FeRhO3 [R3c] was studied in r²SCAN+U, where its stabilisation energy of the lowest-energy order found (collinear or non-collinear) with respect to the candidate's own magnetic order equals 0.0 meV per magnetic atom, its energy gain of noncollinear order at fixed geometry equals 0.0 meV per magnetic atom, its noncollinear (NCL) energy gain ΔE vs. the lowest collinear (CL) state equals 0.0 meV per magnetic atom, its E(lowest coplanar or collinear) − E(noncoplanar) equals 0.0 meV per magnetic atom, its energy of the FM state above the lowest magnetic order (collinear or noncollinear) equals 123 meV per magnetic atom and its magnetization allowing for noncollinear spins equals 0.00 T.

Within hybrid DFT (HSE06), lithium arsenide [P6<sub>3</sub>/mmc] is found to have a calculated smallest direct band-gap energy E<sub>g</sub>,dir of 2.54 eV.

Sn<sub>2</sub>GaCr<sub>2</sub>V<sub>3</sub> [I4/m] was studied in DFT (r2SCAN), where its compression modulus equals 100 GPa.

Within DFT (r2SCAN), Ti<sub>2</sub>In<sub>3</sub>N<sub>5</sub> [I4/mmm] is found to have a magnetization M of 0.00 μ_B/atom.

Within AFQMC on cohesion (against r²SCAN), θ-Al2O3 [C2/m] is found to have a change in cohesive energy on going from DFT to auxiliary-field QMC of -0.01 eV/atom.

Within r²SCAN+rVV10, LiYZrON2 [Imm2] is found to have a modulus of rigidity of 98 GPa and a modulus of elasticity of 244 GPa.

bismuth uranate [P2<sub>1</sub>/c] was studied in DFT (r2SCAN), where its magnetization M equals 0.00 μ_B/atom.

NaFeSe2 [P3m1] was studied in DFT (r2SCAN), where its compression modulus equals 34 GPa.

Within DFT (r2SCAN), SnPbO<sub>4</sub> [P2/c] is found to have a V/N of 12.8 A^3/atom.

Within DFT (r2SCAN), BeMnCaAs<sub>2</sub> [P3m1] is found to have a formation energy from the elements of -0.78 eV/atom.

Within r²SCAN with spin-orbit coupling in second variation, Fe<sub>3</sub>Ge [I4/mmm] is found to have a r2SCAN orbital moment on the atom with the largest magnetic moment of 0.047 μ_B.

Hg<sub>3</sub>As<sub>4</sub>O<sub>12</sub>Br<sub>2</sub> [P-1] was studied in r²SCAN+rVV10, where its formation energy from the elements equals -1.08 eV/atom.